{"compound": "Bi-doped GaN (P63mc, 6.25% of N sites substituted, 2.7×10²¹ cm⁻³)", "system": "regularly spaced neutral dopants, constrained to the pristine r2SCAN cell, no SO coupling", "method": "r²SCAN", "remark": "not checked against measurements; the doped cell is a semimetal", "computed mean energy of the lowest Bi p level in the gap (above the valence band edge) [eV]": 0.80, "computed bottom of the lowest Bi p level in the gap (above the valence band edge) [eV]": -0.11, "computed top of the lowest Bi p level in the gap (above the valence band edge) [eV]": 1.37, "filling of the lowest Bi p level in the gap [%]": 100, "share on Bi of the lowest Bi p level in the gap [%]": 34}